Computed values

DD-r2SCAN run on zinc-blende SiGe [F-43m], C_Si–Vac_Si center, chemically ordered alloy, total spin moment of 1 μ_B in the -1 charge state and 0 μ_B in the -2 charge state (remark: the spin is unsure; the same atoms are lower as another defect) finished: mass-weighted displacement ΔQ between charge states -1 and -2 = 3.31 amu^½ Å, max. atomic displacement, -1/-2 = 0.22 angstrom
RPBE on r2SCAN+rVV10 geometries run on Cu adatom on a free-standing 1H-WS2 monolayer with two neighbouring V_S2 column vacancies, top and bottom S missing in each (remark: not checked against measurements) finished: trans-sheet penetration energy barrier measured from the as-landed position = 2.36 eV
ωB97M-V/SMD//B3LYP-D4 run on second intermediate in the aqueous cleavage of the Si-O bond of Si(OH)3-OB(OH)3⁻ (a cluster model of borosilicate glass) by water (helped by H3PO4), 3 further explicit waters, etchant at 1 mol/L, associative path; at this point: adduct finished: WBI(Si–O_leaving) = 0.36, IAO atomic charge at the Si centre = 1.88 e, IAO charge on the leaving O = -0.72 e
harmonic transition-state theory on optB88-vdW//rev-vdW-DF2 run on reaction Cu(iPr-amd)* → Cu(CH3CH(CH2)NC(CH3)NCH(CH3)CH3)* + H* on Al-terminated θ-CuAl2(001) precovered with 21.9 Cu per nm², 1.83 nm² cell, iPr-amd: N,N'-diisopropylacetamidinate (remark: the same calculation in rev-vdW-DF2 missed its lab check on clean surfaces' barriers; the surface itself rearranges; the layer rearranges into a lower form than its reference; counts from the reactant's rearranged layer; the top may be too high, as its layer is in a higher form than the reactant's; the layer is metastable; may be too fast, as any rise to the separated fragments isn't counted) finished: log10 of the forward rate constant in s⁻¹ at 200 °C = -1.0, log10 of the forward rate constant in s⁻¹ at 300 °C = 1.3, log10 of the forward rate constant in s⁻¹ at 400 °C = 3.0
DD-PBE0 + transition-state theory with r2SCAN prefactors run on an O vacancy in amorphous Ga-Zn oxide (Ga:Zn = 1:2), 156-atom sample no. 7 (remark: a learned potential made the glass; not checked against measurements; the highest saddle's energy is only estimated; corrected for the glass's own relaxation) finished: log₁₀(D / cm² s⁻¹) at 100 °C for EF = E_CBM, including trapping at q = 0 = -35.1, log₁₀(D / cm² s⁻¹) at 200 °C for EF = E_CBM, including trapping at q = 0 = -27.3, log₁₀(D / cm² s⁻¹) at 300 °C for EF = E_CBM, including trapping at q = 0 = -22.2, log₁₀(D / cm² s⁻¹) at 400 °C for EF = E_CBM, including trapping at q = 0 = -18.6
LAK on r2SCAN geometries run on amorphous InGaZnO4 of low density (5.24 g/cm³), Ga atom (bonded to 4 O at 1.81 to 1.90 Å) (the lower in coupling of 2 such), defect-free, quenched sample 4 (remark: such values missed their lab check; a learned potential made the glass) finished: ⁷¹Ga QCC (C_Q) = 18.1 MHz
r2SCAN+rVV10 run on epitaxial Hf film lattice-matched in plane to the bare MgO(100) substrate (remark: this method missed its lab check on wetting) finished: incremental formation energy per atom of layer 1 vs. unstrained bulk metal (negative values indicate wetting) = 1.55 eV, incremental formation energy per atom of layer 2 vs. unstrained bulk metal = -0.26 eV, incremental formation energy per atom of layer 3 vs. unstrained bulk metal = 0.17 eV, first-monolayer wetting energy per unit area relative to the bulk metal (negative = wetting) = 2.82 J m⁻², −E_ads per atom for the first monolayer, relative to free atoms (positive = bound) = 5.14 eV
RPBE run on Mo(110) under 1.5% of biaxial compression finished: vacuum work function = 4.50 eV
CCSD(T)//ωB97X-D3(BJ) run on the gas-phase dissociation Mg(vinyl)2 → Mg(vinyl) + C2H3 (remark: not checked against measurements) finished: 0 K bond dissociation energy = 3.12 eV
r2SCAN ΔSCF on r2SCAN+rVV10 geometries run on bare Ir(111), N atom (bonded to 3 Ir of the surface) of adsorbed atomic N, coverage 0.98 per nm² finished: N 1s core-level binding energy relative to EF (calibrated against one experimental peak) = 397.48 eV
HSE06 on r2SCAN geometries run on GaN [P63mc], B on Ga's site at the I1 stacking fault on (0001), charge 0 (remark: not checked against measurements) finished: segregation energy at the site closest to the fault plane (negative = bound) = -0.004 eV
TASK run on O vacancy near the SiO2/4H-SiC(1-100) interface, layer: amorphous SiO2, distance from interface 2: 5.5 Å, bonded atoms: 2 Si (remark: one site in one model; the same calculation in HSE06 missed its lab check) finished: effective correlation energy U for defect charge q = +1 = -1.04 eV
transition-state theory on optB88-vdW//r2SCAN+rVV10 run on clean a-Al2O3 surface, reaction Ru(EtCp)2 → Ru(EtCp)* + EtCp* (Ru(EtCp)2 = bis(ethylcyclopentadienyl)ruthenium), supercell area 1.11 nm², p_gas = 10 Pa (remark: r2SCAN+rVV10 missed its lab check on sticking probabilities; includes a rearrangement of the surface; one patch of a glass that a learned potential made; the product can fall back, so it assumes a further step that takes 1 s; the saddle covers only part of the step) finished: lg(r_net / s⁻¹) per site, competing pathways excluded, T = 150 °C = -19.7, lg(r_net / s⁻¹) per site, competing pathways excluded, T = 250 °C = -15.8, lg(r_net / s⁻¹) per site, competing pathways excluded, T = 350 °C = -13.5, lg(r_net / s⁻¹) per site, competing pathways excluded, T = 450 °C = -13.3
RPBE//r2SCAN+rVV10 run on amorphous Ta2O5 with a surface OH concentration of 4.7 × 10¹⁴ cm⁻², etch step *Ta + *OH + HF(g) → *Ta-F + H2O(g) (HF turning OH into H2O), at a site with one Ta that starts bonded to O at 1.88, O at 1.93, O at 1.98, O at 2.01, O at 2.02 and O at 2.14 Å, 1.27 nm² cell (remark: not checked against measurements; a higher saddle may lie on the way; one patch of a glass that a learned potential made; the saddle covers only a later part of the step; the saddle covers only part of the step; the surface is metastable, as it has a lower form) finished: transition-state energy relative to the adsorbed products = 0.24 eV
HSE06-D3(BJ)//r2SCAN+rVV10 with a CCSD(T) cluster correction run on α-quartz SiO2(0001) with a geminal silanol density of 9.7 nm⁻², etch step (*O)Si(OH)3 + H2O(g) → *OH + Si(OH)4(g) (H2O breaking the last Si-O back bond; once the site has reacted with 1 H2O), supercell cross-section 1.44 nm² (remark: r2SCAN+rVV10 missed its lab check on barriers; a better way to the gas may need less; a higher saddle may lie on the way) finished: effective barrier (largest energy rise from an earlier to a later state along the pathway, including desorption) = 1.76 eV
r2SCAN+rVV10 run on bare monoclinic-phase HfO2 (-111) substrate, surface Hf atom (bonded to 6 O, and to O of the adsorbate; 1.3 Å below the adsorbate-free surface's top heavy atom; one of 2 alike) beside intact adsorbed HCOOH, at a coverage of 0.76/nm² (remark: at best metastable, as a reacted form is lower) finished: shortest Hf–O bond = 2.10 angstrom, maximum Hf–O bond length = 2.26 angstrom, d(Hf–O_ads) = 2.11 angstrom
DD-r2SCAN run on zinc-blende InP [F-43m], P on In's site next to interstitial H, in its lowest form at each charge finished: ΔV_rel (q = +1, EF = EV) = -2.3 Å^3, relaxation volume of the defect with charge +1, electron chemical potential at the CBM = 11.7 Å^3, dΔE_f/dε for (001) in-plane biaxial strain (positive in tension), q = +1, εF = 0 at the VBM = 9 meV/%, minimum ∂E_form/∂ε over orientations, uniaxial tension along [110] with lateral relaxation, charge state +1, Fermi level at Ev = -31 meV/%, formation energy change per unit tensile strain under [110] uniaxial stress, highest value over orientations, q = +1, EF at the valence band maximum = 41 meV/%
DFT (r2SCAN) run on Ga-substituted polar orthorhombic ZrO2 with Ga on 6.25% of cation sites and 1.56% of the O sites vacant to compensate it, (111) film, +1% biaxial strain, Zr30Ga2O63 SQS cell, single domain, axis 1 = long axis, axis 3 ∥ P (fluorite reference) (remark: not checked against measurements) finished: piezoelectric constant e33 = -1.11 C/m2, piezoelectric constant e31 = -2.03 C/m2, piezoelectric constant e32 = -1.93 C/m2, piezoelectric constant e15 = -0.32 C/m2, piezoelectric constant e24 = 0.98 C/m2
DFT (r2SCAN) run on amorphous mixed oxide of indium, gallium and zinc in the atomic proportions 2:3:1, O atom (bonded to 3 Ga at 1.86 to 1.92 Å), quenched structure 1, no defects (remark: such values missed their lab check; a learned potential made the glass) finished: ¹⁷O quadrupolar coupling constant C_Q = 6.63 MHz, asymmetry parameter η of the electric field gradient tensor = 0.68
r2SCAN+rVV10 run on zinc-blende AlN co-doped with 2.08% Zn on the cation sublattice and 2.08% O on the anion sublattice, zero stress, one Al47ZnN47O special quasirandom structure (SQS) finished: mean net Bader charge of Al = 2.49 e, mean net Bader charge of Zn = 1.08 e, mean net Bader charge of N = -2.48 e, mean net Bader charge of O = -1.73 e
B2GP-PLYP-D3(BJ)//ωB97X-D3(BJ) run on the gas-phase dissociation OCH2CF3 → CF3 + HCHO, parent molecule: 2,2,2-trifluoroethoxyl radical (remark: not checked against measurements) finished: 0 K bond dissociation energy = 0.72 eV
B2GP-PLYP-D3(BJ)//ωB97X-D3(BJ) run on gas-phase dissociative ionization e⁻ + SiF(NHMe) → Si(NHMe) + F⁺ + 2 e⁻ (remark: not checked against measurements) finished: thermodynamic threshold (T = 0 K) = 23.63 eV
hybrid DFT (HSE06) run on β-trisilicon tetranitride, Ti_Si defect, lowest-energy configuration for each charge state (remark: the supercell may bias an open shell's anisotropy; a charge isn't stable at this strain; not checked against measurements) finished: ΔE_form (-2% biaxial strain, (001) plane, q = -2, EF at VBM) = 400 meV
ωB97X-D3(BJ) run on gaseous IrOI2⁺, singlet, cation of: diiodooxoiridium (remark: a ground state's spin is unsure) finished: Hirshfeld charge on Ir = 0.44 e, Hirshfeld charge on O = -0.03 e, Hirshfeld (stockholder) charge of each I atom = 0.29 e